GaNbO4 [Pnc2] | DFT (r2SCAN) | softest optical mode frequency at q = 0 (negative if unstable) 119.2 cm-1 | orientation-averaged phonon thermal conductivity at 300 K 5.178 W/m·K | isotopically pure lattice thermal conductivity κ_pure at 300 K, averaged over x, y and z 5.186 W/m·K
rhombohedral ordered Cd0.25Zn0.75O [No. 166] | DFT (r2SCAN) | softest optical mode frequency at q = 0 (negative if unstable) 81.42 cm-1